o-hafnium dioxide (#29), Hf-site Si, charge -1, spin 1/2, about C1 symmetry, nucleus: O with 1 Si at 1.68 Å and 2 Hf at 2.17 to 2.22 Å, 1.68 Å from the atom with the most spin by PBEsol on HSE06 geometries (remark: the electron may be partly the host's own; the sign means little, as η is near 1) → quadrupole coupling eQVzz/h of ¹⁷O 3.01 MHz
alpha-quartz silicon dioxide, defect pair of Si-site Mg and Si-site P, charge 0, spin 1/2, about C1 symmetry, nucleus: O with 2 Si at 1.60 to 1.62 Å, 2.57 Å from the atom with the most spin by r2SCAN on HSE06 geometries (remark: HSE06, which gave the structure, may spread the hole too far) → quadrupole coupling eQVzz/h of ¹⁷O -4.98 MHz, net spin on the atom (in its Voronoi cell) 0.058 electrons
α-aluminium oxide (#167), O-site P, charge 0, spin 1/2, about C2 symmetry, nucleus: O with 4 Al at 1.81 to 2.12 Å, 2.79 Å from the atom with the most spin, mean of 2 alike by r2SCAN on HSE06 geometries → quadrupole coupling eQVzz/h of ¹⁷O 2.14 MHz, net spin on the atom (in its Voronoi cell) 0.010 electrons
beta-gallia (#12), defect pair of O-site N and an O vacancy, charge 0, spin 1/2, on the O site with 3 Ga at a mean 1.91 Å and the O site with 4 Ga at a mean 2.01 Å, about Cs symmetry, nucleus: O with 4 Ga at 1.88 to 2.07 Å, 1.88 Å from the atom with the most spin by r2SCAN on HSE06 geometries (remark: this charge is never the stable one) → quadrupole coupling eQVzz/h of ¹⁷O -2.38 MHz, net spin on the atom (in its Voronoi cell) 0.043 electrons